Calculated properties

## monoclinic Hf3Zr2CrN6 (space group P2/m)
r2SCAN results
D(E) averaged from about 0.4 eV below to about 0.4 eV above EF: 0.304 states/eV per atom
electron spin polarization in an energy window around EF: -2.98 %
largest single-site spin moment (m_max): 2.451 μB

## tetragonal GdCo2Ge2 (space group I4/mmm), under +3% shear between [001] and [100]
PBEsol results
D(E) averaged from about 0.4 eV below to about 0.4 eV above EF: 0.729 states/eV per atom
energy relative to the unstrained structure: 3.985 meV atom⁻¹
shear stress: 2.780 GPa

## Cu2SnSiP4 (space group Ama2)
PBEsol results
remark: doubtful: the average over energy may be far from the value at the Fermi level itself, and can even change the other way
D(E) averaged from about 0.4 eV below to about 0.4 eV above EF: 0.335 states/eV per atom

## monoclinic C26H12Br4FeO2S12 (space group C2/c), -2% (001) biaxial strain
rVV10 results
D(E) averaged from about 0.4 eV below to about 0.4 eV above EF: 0.118 states/eV per atom
electron spin polarization in an energy window around EF: -40.10 %
largest single-site spin moment (m_max): 3.631 μB
energy relative to the unstrained structure: 0.751 meV atom⁻¹
direction-averaged in-plane stress σip (positive for tension): -0.393 GPa

## monoclinic CuWS4 (space group P2/c)
optB88-vdW results
D(E) averaged from about 0.4 eV below to about 0.4 eV above EF: 0.497 states/eV per atom

## Ni3Ag5 (space group Cmmm), spins ferromagnetic
MS-PBEl results
D(E) averaged from about 0.4 eV below to about 0.4 eV above EF: 0.882 states/eV per atom
largest single-site spin moment (m_max): 0.552 μB

## Pb4Si3 (space group R3m), on the lattice of Sn4Si3
LDA results
D(E) averaged from about 0.4 eV below to about 0.4 eV above EF: 0.224 states/eV per atom

## Co2Ge3Si (space group Aem2)
PBEsol results
D(E) averaged from about 0.4 eV below to about 0.4 eV above EF: 0.408 states/eV per atom

## monoclinic Pd2AlPb (space group P21/c)
r²SCAN+SOC results
D(E) averaged from about 0.4 eV below to about 0.4 eV above EF: 0.324 states/eV per atom

## monoclinic Ca2V3O8 (space group C2/m), -0.75% (001) biaxial strain
PBEsol results
D(E) averaged from about 0.4 eV below to about 0.4 eV above EF: 0.507 states/eV per atom
electron spin polarization in an energy window around EF: 70.71 %
largest single-site spin moment (m_max): 0.851 μB
energy relative to the unstrained structure: 1.984 meV atom⁻¹
direction-averaged in-plane stress σip (positive for tension): -0.893 GPa

## tetragonal Sc4Mn4PbSi3 (space group I4mm), opposite spins on successive (101) layers
HSE06 results
D(E) averaged from about 0.4 eV below to about 0.4 eV above EF: 0.577 states/eV per atom
largest single-site spin moment (m_max): 4.165 μB
energy difference ΔE with respect to the ferromagnetically initialised state: 158.0 meV per Mn atom

## tetragonal Pd9NiAg2 (space group P4/mmm), -1% (001) biaxial strain
TM results
D(E) averaged from about 0.4 eV below to about 0.4 eV above EF: 1.139 states/eV per atom
electron spin polarization in an energy window around EF: -22.32 %

## CdSn2S3 (space group Cmmm)
TASK results
D(E) averaged from about 0.4 eV below to about 0.4 eV above EF: 0.072 states/eV per atom

## monoclinic RuZr5N5 (space group C2/m), +3% [100] uniaxial strain, lateral dimensions fixed
rMS-RPBEl results
D(E) averaged from about 0.4 eV below to about 0.4 eV above EF: 0.533 states/eV per atom

## GaAl5N5Sb (space group P3m1), +2.25% biaxial strain in the (0001) plane
rev-vdW-DF2 results
D(E) averaged from about 0.4 eV below to about 0.4 eV above EF: 0.108 states/eV per atom
energy relative to the unstrained structure: 13.69 meV atom⁻¹
direction-averaged in-plane stress σip (positive for tension): 7.159 GPa

## ZrCrSi4C6 (space group Pmm2), -3% uniaxial strain along [001], other dimensions held
r²SCAN-L results
D(E) averaged from about 0.4 eV below to about 0.4 eV above EF: 0.186 states/eV per atom
electron spin polarization in an energy window around EF: 32.55 %
largest single-site spin moment (m_max): 1.799 μB